formula, symmetry, method, remark, result
(110) tetragonal NaAlTe2 surface, I4/mcm, the study of adsorption in HSE06 (starting from r²SCAN's structures), -, hydrogen adsorption energy calculated with the HSE06 hybrid functional 1.31 eV
(110) cubic TbIrGa3 surface, Pm-3m, the study of adsorption in HSE06 (starting from r²SCAN's structures), on one of two sides that nearly tie, hydrogen adsorption energy calculated with the HSE06 hybrid functional -0.57 eV; difference in adsorption energies (H minus S) at the HSE06 level 1.55 eV
(001) orthorhombic Ag6AuSn surface, Pmm2, the study of adsorption in HSE06 (starting from r²SCAN+rVV10's structures), -, hydrogen adsorption energy calculated with the HSE06 hybrid functional 0.10 eV
(100) tetragonal LaCu4 surface, I-4m2, the study of adsorption in HSE06 (starting from r²SCAN's structures), -, hydrogen adsorption energy calculated with the HSE06 hybrid functional -0.904 eV